{"compound": "ZnTe", "space_group": "R-3m", "system": "neutral Te vacancy, 28-atom cell, Te-rich", "method": "vdW-DF3-opt2", "ΔEf [eV]": 1.90}